[a collision-limit estimate on ωB97M-V//PBE0-D3(BJ)] gas-phase reaction SeHMe → SeMe + H (remark: not checked against measurements): log10 of an upper bound on the high-pressure rate constant in s⁻¹ (200 °C) = -18.2, log10 of an upper bound on the high-pressure rate constant in s⁻¹ (300 °C) = -12.3, log10 of an upper bound on the high-pressure rate constant in s⁻¹ (400 °C) = -8.0
[a collision-limit estimate on CCSD(T)//PBE0-D3(BJ)] gas-phase reaction NiCl2(AsH3) → NiCl2 + AsH3 (remark: not checked against measurements; the program warned about an electronic state): log10 of an upper bound on the high-pressure rate constant in s⁻¹ (200 °C) = 7.2, log10 of an upper bound on the high-pressure rate constant in s⁻¹ (300 °C) = 8.6, log10 of an upper bound on the high-pressure rate constant in s⁻¹ (400 °C) = 9.6
[a collision-limit estimate on r2SCAN-D4//PBE0-D3(BJ)] gas-phase reaction Ta(allyl)Cl4 → TaCl4 + allyl (remark: not checked against measurements): log10 of an upper bound on the high-pressure rate constant in s⁻¹ (200 °C) = 1.4, log10 of an upper bound on the high-pressure rate constant in s⁻¹ (300 °C) = 4.4, log10 of an upper bound on the high-pressure rate constant in s⁻¹ (400 °C) = 6.6
[a collision-limit estimate on ωB97M-V//PBE0-D3(BJ)] gas-phase reaction Ta(NtBu)(OMe)3 → Ta(NtBu)(OMe)2 + OMe (remark: not checked against measurements): log10 of an upper bound on the high-pressure rate constant in s⁻¹ (200 °C) = -30.5, log10 of an upper bound on the high-pressure rate constant in s⁻¹ (300 °C) = -21.5, log10 of an upper bound on the high-pressure rate constant in s⁻¹ (400 °C) = -15.2
[a collision-limit estimate on CCSD(T)//PBE0-D3(BJ)] gas-phase reaction AlCl2(OtBu) → AlCl2 + OtBu (remark: not checked against measurements): log10 of an upper bound on the high-pressure rate constant in s⁻¹ (200 °C) = -34.3, log10 of an upper bound on the high-pressure rate constant in s⁻¹ (300 °C) = -24.9, log10 of an upper bound on the high-pressure rate constant in s⁻¹ (400 °C) = -18.2
[a collision-limit estimate on PBE0-D3(BJ)] the gas-phase reaction GeMe3(OiPr) → GeMe3 + OiPr (remark: not checked against measurements): log10 of an upper bound on the high-pressure rate constant in s⁻¹ (200 °C) = -22.2, log10 of an upper bound on the high-pressure rate constant in s⁻¹ (300 °C) = -14.9, log10 of an upper bound on the high-pressure rate constant in s⁻¹ (400 °C) = -9.8
[a collision-limit estimate on r2SCAN-D4//PBE0-D3(BJ)] gas-phase reaction ZrF4(thf) → ZrF4 + THF, thf: tetrahydrofuran (remark: not checked against measurements): log10 of an upper bound on the high-pressure rate constant in s⁻¹ (200 °C) = 7.3, log10 of an upper bound on the high-pressure rate constant in s⁻¹ (300 °C) = 9.1, log10 of an upper bound on the high-pressure rate constant in s⁻¹ (400 °C) = 10.3
[a collision-limit estimate on r2SCAN-D4//PBE0-D3(BJ)] gas-phase reaction Zr(OMe)3(SMe) → Zr(OMe)3 + SMe (remark: not checked against measurements): log10 of an upper bound on the high-pressure rate constant in s⁻¹ (200 °C) = -18.7, log10 of an upper bound on the high-pressure rate constant in s⁻¹ (300 °C) = -12.1, log10 of an upper bound on the high-pressure rate constant in s⁻¹ (400 °C) = -7.4